| compound | case | functional | remark | result |
|---|---|---|---|---|
| surface reaction HCOOH* → HCOO* + H* over Rh(111) in the presence of 1.9 adsorbed acac groups per nm² | 1.57 nm² cell, acac: acetylacetonate | r2SCAN+rVV10//rev-vdW-DF2 | not checked against measurements; the slab's lower magnetic state isn't used | ΔrE for separately adsorbed species -0.70 eV |
| amorphous oxide with a metal composition of In:Ga:Zn = 2:1:2 | Zn atom (bonded to 4 O; to 5 O without the defect; 3.37 Å from the defect) at an O vacancy (charge +2; the missing O was bonded to 2 In, 1 Ga and 1 Zn; nearest metals Ga at 1.6 Å, Zn at 2.1 Å, In at 2.6 Å, In at 2.8 Å and Zn at 3.4 Å) | r2SCAN | such values missed their lab check; a learned potential made the glass | ⁶⁷Zn quadrupole coupling constant (C_Q) 29.0 MHz; asymmetry parameter of the nuclear quadrupole interaction 0.15 |